compound  case  functional  remark  etch product desorption energy [eV]
5-fold site of α-AlF₃(011̄2)  reaction Al(NH3)* + 3 F* → Al vacancy + AlF3(NH3)(g) at a top Al atom (originally bonded to 5 F), 1.92 nm² supercell  RPBE//r2SCAN+rVV10  not checked against measurements  3.44
HfF₄ in amorphous form  reaction HfI2* + 2 F* → Hf vacancy + HfF2I2(g) at a top Hf atom (originally bonded to 6 F), 1.39 nm² supercell  rev-vdW-DF2//r2SCAN+rVV10  not checked against measurements; one site of one small amorphous model  2.10